{"compound": "cubic gallium arsenide", "system": "defect pair of an O-for-As substitution and a Si-for-Ga substitution (OAs–SiGa), charge -1, spin 1/2, about Cs symmetry, nucleus: As with 4 Ga at 2.43 to 2.53 Å, 2.53 Å from the atom with the most spin, mean of 2 alike", "method": "r2SCAN on HSE06 geometries", "remark": "this charge is never the stable one; the isotropic part lacks core polarization; in a test radical the isotropic part was over 25% off the all-electron value", "A_iso(⁷⁵As) [MHz]": 106, "⁷⁵As anisotropic hyperfine constant b (A∥ = a + 2b) [MHz]": 9.89}